{"compound": "gaseous GeCl3(acac)", "system": "name: (acetylacetonato)trichlorogermane", "method": "G0W0@ωB97X-D3(BJ)//ωB97X-D3(BJ)", "EB of occupied level 19 (numbered from the HOMO, degenerate levels grouped) [eV]": 17.9}